First-principles data

Cu_W point defect in suspended monolayer 2H-WS₂
functional: HSE06
remark: such values missed their lab check
(2-/-) thermodynamic transition level above the valence band edge: 2.52 eV
(2-/-) thermodynamic transition level below the conduction band edge: -0.16 eV
ε(-1/-2) vs. vacuum: -3.59 eV

cubic boron nitride, nearest-neighbor C_{B}–Hᵢ pair, ground-state structure at each charge state q
functional: HSE06
remark: not checked against measurements
(2-/0) thermodynamic transition level above the valence band edge: 5.64 eV
pressure coefficient of the (0/-2) transition level relative to the valence band maximum: 18 meV/GPa
d(E_C − E_T)/dp, 0/-2 level: -15 meV/GPa

B-tantala, Sb_{Ta} center
functional: DD-RSH-CAM
remark: the carriers may be the host's own; a charge may not be stable
(+/2+) thermodynamic transition level above the valence band edge: 0.75 eV
(+/2+) thermodynamic transition level below the conduction band edge: 4.90 eV

rutile (titania), Znᵢ center
functional: HSE06
remark: a lower state may be missing; the host's gap is unsure; this method missed its lab check
(+/2+) thermodynamic transition level above the valence band edge: 3.25 eV
(+/2+) thermodynamic transition level below the conduction band edge: 0.15 eV